Within r2SCAN+rVV10, a loss peak (mostly the O-H stretch of OH bonded to Hf and Si) in the infrared difference spectrum (after less before, reacting groups only, field normal to the surface, 20 cm-1 line width) of the step O-H* + O-Hf(OMe)3* → (O)2Hf(OMe)2* + MeOH (earlier: Hf(OMe)4 monomer binds at O-H and loses OMe as MeOH) on amorphous SiO2 with a surface OH density of 4.1 nm⁻² (1.5 nm² supercell) (remark: such values missed their lab check in r2SCAN+rVV10; one small patch, and a learned potential made the glass; the product may have lower forms) is found to have a harmonic vibrational frequency of 3771 cm⁻¹.
Within r2SCAN+rVV10, the band of the twist of CH2 bonded to C and Si (mixed with the rock of CH3 bonded to C; the lower in wavenumber of 2 such; one mode per cell) at the reacting site after the step O-H* + Si(nPr)Cl3 → O-Si(nPr)Cl2* + HCl on hydroxylated monoclinic HfO2(-111), with 2.3 terminal OH and 2.3 bridging OH per nm² (1.3 nm² cell) (remark: such values missed their lab check in r2SCAN+rVV10; the product may have lower forms) is found to have a harmonic vibrational frequency of 1023 cm⁻¹ and a harmonic frequency with H replaced by D of 753 cm⁻¹.